First-principles data

amorphous InGaZnO4 quenched at 270 K/ps, O atom (bonded to 2 In, 1 Ga and 1 Zn; 3.19 Å from the defect) at an O vacancy holding one H (charge +1; as H on metal; the missing O was bonded to 2 In and 2 Zn; nearest metals Zn at 1.7 Å, Zn at 2.0 Å, In at 2.1 Å, In at 3.0 Å and In at 3.5 Å) / DFT-r2SCAN (remark: not checked against measurements; a learned potential made the glass; without the cell's charged background, about 0.2 eV higher per unit of positive charge; with the core hole its sign may differ) / initial-state chemical shift of the O 1s binding energy from its mean in the defect-free film: 0.19 eV / initial-state ΔBE(O 1s) vs. the same atom without the defect: 0.30 eV